Computed values

monoclinic ZrAu2Zn6 (space group C2/m) by r2SCAN meta-GGA → volume-normalised absorption cross-section of a small spherical particle in water over 400–700 nm 10 μm²/μm³, volume-normalised absorption cross-section of a small spherical particle in water over 700–1350 nm 3.7 μm²/μm³